DFT-r2SCAN run on tetragonal SrAu2InGa (space group I-4m2, tetragonal) finished: Au 5d orbital occupancy per atom = 9.7, Au 5d-band center vs. EF (occupied states) = -4.89 eV, In 5s orbital occupancy per atom = 1.3, In 5s-band center vs. EF (occupied states) = -5.64 eV, In 5p orbital occupancy per atom = 2.3, In 5p-band center vs. EF (occupied states) = -3.35 eV
DFT-r2SCAN run on Ba3CaTe2O9 (space group P-3m1) finished: Ba 5p orbital occupancy per atom = 5.9, Ba 5p-band center vs. EF (occupied states) = -13.45 eV, Te 5s orbital occupancy per atom = 1.1, Te 5s-band center vs. EF (occupied states) = -9.86 eV, Te 5p orbital occupancy per atom = 1.5, Te 5p-band center vs. EF (occupied states) = -7.10 eV
DFT-r2SCAN run on hexagonal CaNi2Ir3 (space group P6/mmm, hexagonal) finished: Ni 3d orbital occupancy per atom = 8.8, Ni 3d-band center vs. EF (occupied states) = -1.84 eV, Ir 5d orbital occupancy per atom = 8.0, Ir 5d-band center vs. EF (occupied states) = -3.09 eV
DFT-r2SCAN run on monoclinic Sc4Mo2C3S3 (space group C2/c, monoclinic) finished: Sc 3d orbital occupancy per atom = 1.8, Mo 4d orbital occupancy per atom = 5.0, Mo 4d-band center vs. EF (occupied states) = -3.50 eV, C 2p orbital occupancy per atom = 3.3, C 2p-band center vs. EF (occupied states) = -3.61 eV, S 3p orbital occupancy per atom = 4.7
DFT-r2SCAN run on orthorhombic Sc3Cu (space group Pnma, orthorhombic) finished: Sc 3d orbital occupancy per atom = 1.9, Sc 3d-band center vs. EF (occupied states) = -1.13 eV, Cu 3d orbital occupancy per atom = 9.6, Cu 3d-band center vs. EF (occupied states) = -3.46 eV
DFT-r2SCAN run on hexagonal Ba2BiRuO6 (space group P63/mmc, hexagonal) finished: Ba 5p orbital occupancy per atom = 5.9, DOS-weighted average of E − E_VBM over occupied Ba 5p states = -13.08 eV, Bi 6s orbital occupancy per atom = 1.6, DOS-weighted average of E − E_VBM over occupied Bi 6s states = -8.51 eV, Bi 6p orbital occupancy per atom = 1.3, DOS-weighted average of E − E_VBM over occupied Bi 6p states = -5.20 eV
DFT-r2SCAN run on orthorhombic ScHf2Ni4Ge2Si2 (space group Immm, orthorhombic) finished: Ge 4s orbital occupancy per atom = 1.3, Ge 4s-band center vs. EF (occupied states) = -9.32 eV, Ge 4p orbital occupancy per atom = 3.1, Ge 4p-band center vs. EF (occupied states) = -3.45 eV, Si 3p orbital occupancy per atom = 3.2, Si 3p-band center vs. EF (occupied states) = -4.03 eV
r2SCAN+rVV10 run on monoclinic Y4RhBr5 (space group C2/m, monoclinic) finished: Y 4d orbital occupancy per atom = 1.8, Y 4d-band center vs. EF (occupied states) = -2.92 eV, Rh 4d orbital occupancy per atom = 8.3, Rh 4d-band center vs. EF (occupied states) = -3.12 eV, Br 4p orbital occupancy per atom = 5.4, Br 4p-band center vs. EF (occupied states) = -5.65 eV
r2SCAN+rVV10 run on triclinic C14H12ClIN2O3 (space group P-1, triclinic) finished: N 2p orbital occupancy per atom = 3.6, DOS-weighted average of E − E_VBM over occupied N 2p states = -5.04 eV, I 5p orbital occupancy per atom = 4.9, DOS-weighted average of E − E_VBM over occupied I 5p states = -1.66 eV, Cl 3p orbital occupancy per atom = 5.1, DOS-weighted average of E − E_VBM over occupied Cl 3p states = -3.28 eV
DFT-r2SCAN run on MgIrGe (space group P4/nmm) finished: Ir 5d orbital occupancy per atom = 8.2, Ir 5d-band center vs. EF (occupied states) = -3.47 eV, Ge 4s orbital occupancy per atom = 1.6, Ge 4s-band center vs. EF (occupied states) = -9.47 eV, Ge 4p orbital occupancy per atom = 3.4, Ge 4p-band center vs. EF (occupied states) = -4.04 eV
DFT-r2SCAN run on tetragonal HoRh2Ge2 (space group I4/mmm, tetragonal) finished: Ho 5d orbital occupancy per atom = 2.0, Ho 5d-band center vs. EF (occupied states) = -2.97 eV, Rh 4d orbital occupancy per atom = 8.4, Rh 4d-band center vs. EF (occupied states) = -3.19 eV, Ge 4s orbital occupancy per atom = 1.3, Ge 4s-band center vs. EF (occupied states) = -9.79 eV
r2SCAN+U+rVV10 run on monoclinic Co2PuBr8 (space group C2/m, monoclinic) finished: Co 3d orbital occupancy per atom = 7.3, DOS-weighted average of E − E_VBM over occupied Co 3d states = -3.62 eV, Pu 6d orbital occupancy per atom = 2.3, Pu 5f orbital occupancy per atom = 5.0, DOS-weighted average of E − E_VBM over occupied Pu 5f states = -1.67 eV, Br 4p orbital occupancy per atom = 5.3
DFT-r2SCAN run on monoclinic Ag3InF6 (space group P21/c, monoclinic) finished: Ag 4d orbital occupancy per atom = 9.9, DOS-weighted average of E − E_VBM over occupied Ag 4d states = -0.81 eV, In 5s orbital occupancy per atom = 0.4, DOS-weighted average of E − E_VBM over occupied In 5s states = -6.37 eV, In 5p orbital occupancy per atom = 0.5, DOS-weighted average of E − E_VBM over occupied In 5p states = -4.79 eV
DFT-r2SCAN run on cubic LaScMgIn (space group F-43m, cubic) finished: In 5s orbital occupancy per atom = 1.2, In 5s-band center vs. EF (occupied states) = -5.59 eV, In 5p orbital occupancy per atom = 2.6, In 5p-band center vs. EF (occupied states) = -1.76 eV
DFT-r2SCAN run on orthorhombic Mg3RhSn2 (space group Immm, orthorhombic) finished: Rh 4d orbital occupancy per atom = 8.7, Rh 4d-band center vs. EF (occupied states) = -2.21 eV, Sn 5s orbital occupancy per atom = 1.7, Sn 5s-band center vs. EF (occupied states) = -7.53 eV, Sn 5p orbital occupancy per atom = 3.7, Sn 5p-band center vs. EF (occupied states) = -2.57 eV
DFT-r2SCAN run on TlPdF6 (space group P-1) finished: Tl 6s orbital occupancy per atom = 0.7, DOS-weighted average of E − E_VBM over occupied Tl 6s states = -6.32 eV, Tl 6p orbital occupancy per atom = 0.5, DOS-weighted average of E − E_VBM over occupied Tl 6p states = -4.47 eV, Pd 4d orbital occupancy per atom = 7.9, DOS-weighted average of E − E_VBM over occupied Pd 4d states = -2.89 eV
DFT-r2SCAN run on rhombohedral Ce4ZrO10 (space group R-3m, rhombohedral) finished: Ce 5d orbital occupancy per atom = 1.3, DOS-weighted average of E − E_VBM over occupied Ce 5d states = -2.83 eV, Ce 4f orbital occupancy per atom = 0.9, DOS-weighted average of E − E_VBM over occupied Ce 4f states = -1.26 eV, Zr 4d orbital occupancy per atom = 1.7, DOS-weighted average of E − E_VBM over occupied Zr 4d states = -2.81 eV
DFT-r2SCAN run on CsCdPO4 (space group P21) finished: Cs 5p orbital occupancy per atom = 6.0, DOS-weighted average of E − E_VBM over occupied Cs 5p states = -6.29 eV, Cd 4d orbital occupancy per atom = 9.9, DOS-weighted average of E − E_VBM over occupied Cd 4d states = -6.39 eV, P 3p orbital occupancy per atom = 1.1, DOS-weighted average of E − E_VBM over occupied P 3p states = -4.63 eV
DFT-r2SCAN run on monoclinic Ag5TeO4 (space group C2/m, monoclinic) finished: Ag 4d orbital occupancy per atom = 9.9, Ag 4d-band center vs. EF (occupied states) = -4.03 eV, Te 5s orbital occupancy per atom = 0.8, Te 5s-band center vs. EF (occupied states) = -11.60 eV, Te 5p orbital occupancy per atom = 1.3, Te 5p-band center vs. EF (occupied states) = -7.54 eV
DFT-r2SCAN run on orthorhombic Nb2NiIr5 (space group Amm2, orthorhombic) finished: Nb 4d orbital occupancy per atom = 4.2, Nb 4d-band center vs. EF (occupied states) = -3.44 eV, Ni 3d orbital occupancy per atom = 8.8, Ni 3d-band center vs. EF (occupied states) = -2.10 eV, Ir 5d orbital occupancy per atom = 7.9, Ir 5d-band center vs. EF (occupied states) = -3.62 eV
r2SCAN+rVV10 run on C10H5IO3 (space group P-1) finished: I 5p orbital occupancy per atom = 4.9, DOS-weighted average of E − E_VBM over occupied I 5p states = -1.63 eV
DFT-r2SCAN run on NdAg2Ge2 (space group I4/mmm) finished: Nd 5d orbital occupancy per atom = 2.2, Nd 5d-band center vs. EF (occupied states) = -2.52 eV, Ag 4d orbital occupancy per atom = 9.8, Ag 4d-band center vs. EF (occupied states) = -5.43 eV, Ge 4s orbital occupancy per atom = 1.4, Ge 4s-band center vs. EF (occupied states) = -9.15 eV
DFT-r2SCAN run on orthorhombic Ni3Pt4Cu (space group Pmma, orthorhombic) finished: Ni 3d orbital occupancy per atom = 8.7, Ni 3d-band center vs. EF (occupied states) = -2.11 eV, Pt 5d orbital occupancy per atom = 9.0, Pt 5d-band center vs. EF (occupied states) = -3.59 eV, Cu 3d orbital occupancy per atom = 9.7, Cu 3d-band center vs. EF (occupied states) = -2.60 eV
DFT-r2SCAN run on rhombohedral AgAsS2O8 (space group R-3, rhombohedral) finished: S 3p orbital occupancy per atom = 1.2, DOS-weighted average of E − E_VBM over occupied S 3p states = -6.82 eV, O 2p orbital occupancy per atom = 4.8, DOS-weighted average of E − E_VBM over occupied O 2p states = -3.71 eV
DFT-r2SCAN run on orthorhombic UPu2S4 (space group Pbam, orthorhombic) finished: S 3p orbital occupancy per atom = 4.4, S 3p-band center vs. EF (occupied states) = -4.10 eV
r2SCAN+rVV10 run on triclinic C18H18N4O6 (space group P1, triclinic) finished: N 2p orbital occupancy per atom = 3.1, DOS-weighted average of E − E_VBM over occupied N 2p states = -5.90 eV
DFT-r2SCAN run on Hf5Si3N (space group P63/mcm) finished: Hf 5d orbital occupancy per atom = 3.0, Hf 5d-band center vs. EF (occupied states) = -2.71 eV, Si 3p orbital occupancy per atom = 3.0, Si 3p-band center vs. EF (occupied states) = -3.16 eV, N 2p orbital occupancy per atom = 4.1, N 2p-band center vs. EF (occupied states) = -4.79 eV
DFT-r2SCAN run on monoclinic CaGaNbO5 (space group C2/c, monoclinic) finished: Ga 4s orbital occupancy per atom = 0.4, DOS-weighted average of E − E_VBM over occupied Ga 4s states = -5.36 eV, Ga 4p orbital occupancy per atom = 0.8, DOS-weighted average of E − E_VBM over occupied Ga 4p states = -3.17 eV, Nb 4d orbital occupancy per atom = 2.5, DOS-weighted average of E − E_VBM over occupied Nb 4d states = -3.49 eV
DFT-r2SCAN run on tetragonal ScNi15Zn4 (space group P4/mmm, tetragonal) finished: Sc 3d orbital occupancy per atom = 2.1, Sc 3d-band center vs. EF (occupied states) = -2.56 eV, Ni 3d orbital occupancy per atom = 8.9, Ni 3d-band center vs. EF (occupied states) = -1.88 eV, Zn 3d orbital occupancy per atom = 10, Zn 3d-band center vs. EF (occupied states) = -7.24 eV
DFT-r2SCAN run on tetragonal Ni5Cu2Ga (space group I4/mmm, tetragonal) finished: Ga 4p orbital occupancy per atom = 2.6, Ga 4p-band center vs. EF (occupied states) = -4.38 eV
DFT-r2SCAN run on orthorhombic Zr3As2P (space group Immm, orthorhombic) finished: P 3p orbital occupancy per atom = 3.8, P 3p-band center vs. EF (occupied states) = -4.35 eV
DFT-r2SCAN run on monoclinic Pr4Mg7Ge6 (space group C2/m, monoclinic) finished: Pr 5d orbital occupancy per atom = 2.4, Pr 5d-band center vs. EF (occupied states) = -2.25 eV, Ge 4s orbital occupancy per atom = 1.5, Ge 4s-band center vs. EF (occupied states) = -8.71 eV, Ge 4p orbital occupancy per atom = 3.8, Ge 4p-band center vs. EF (occupied states) = -2.40 eV